DFT results

According to DFT (r2SCAN), the Ti-O pair (Ti on Mo's site and interstitial O) in Mo in Im-3m (108-site supercell, 3.53 Å apart, sharing 2 host neighbours, O beside 6 Mo) has a change in total relaxation volume on association of the two defects of 0.0 Å3, a largest shift in position of any host atom of 0.37 angstrom, a q_Bader(Ti) of 1.20 e, a nearest Ti–Mo separation of 2.73 angstrom, a Ti off-site displacement of 0.02 angstrom and a q_Bader(O) of -1.28 e.
At the DFT (r2SCAN) level, the Mn_Al–F_Al pair (with F off-center) in aluminum in Fm-3m, cubic (108-site supercell, 3.32 Å apart, on lattice sites 2.82 Å apart, sharing 1 host neighbour, F beside 3 Al) shows a change in total relaxation volume on association of the two defects of 1.3 Å3, a largest shift in position of any host atom of 0.18 angstrom, a q_Bader(Mn) of -0.35 e, a nearest Mn–Al separation of 2.71 angstrom, a Mn off-site displacement of 0.11 angstrom and a q_Bader(F) of -1.05 e.
At the DFT (r2SCAN) level, the substitutional Si-P pair (both on Cu sites) in copper in Fm-3m, cubic (108-site supercell, 4.40 Å apart, on lattice sites 4.37 Å apart, sharing 2 host neighbours) shows a change in total relaxation volume on association of the two defects of -0.1 Å3, a largest shift in position of any host atom of 0.03 angstrom, a q_Bader(Si) of 0.11 e, a nearest Si–Cu separation of 2.51 angstrom, a Si off-site displacement of 0.02 angstrom and a q_Bader(P) of -0.57 e.
According to DFT (r2SCAN), interstitial H paired with Al substituting for Ru in ruthenium in P6_3/mmc, hexagonal (96-site supercell, 2.02 Å apart, sharing 4 host neighbours, H beside 5 Ru) has a change in total relaxation volume on association of the two defects of -0.2 Å3, a largest shift in position of any host atom of 0.05 angstrom, a q_Bader(Al) of 2.04 e, a nearest Al–Ru separation of 2.61 angstrom, an Al off-site displacement of 0.08 angstrom and a q_Bader(H) of -0.31 e.
At the DFT (r2SCAN) level, the Cu-C pair (Cu on Ir's site and interstitial C) in Ir in Fm-3m (108-site supercell, 3.36 Å apart, sharing 3 host neighbours, C beside 6 Ir) shows a change in total relaxation volume on association of the two defects of -0.1 Å3, a largest shift in position of any host atom of 0.11 angstrom, a q_Bader(Cu) of 0.39 e, a nearest Cu–Ir separation of 2.69 angstrom, a Cu off-site displacement of 0.04 angstrom and a q_Bader(C) of -0.61 e.
According to DFT (r2SCAN), the O-O pair (interstitial O) in CuAl2 in I4/mcm (θ phase structure, 96-site supercell, 4.83 Å apart, sharing no host neighbours, each O beside 4 Al) has a change in total relaxation volume on association of the two defects of 1.0 Å3, a largest shift in position of any host atom of 0.22 angstrom and a nearest O–Al separation of 1.91 angstrom.